First-principles data

compound	symmetry	case	method	remark	d_min(Pt–Pt) at peak stress (neighbor pairs of the unstrained lattice) [angstrom]	d_max(Pt–Pt) at peak stress over the neighbour pairs of the undeformed lattice [angstrom]
Pt	#225	[110] tensile deformation with full transverse and shear relaxation	r2SCAN	a lower, probably false magnetic state was set aside	2.76	2.87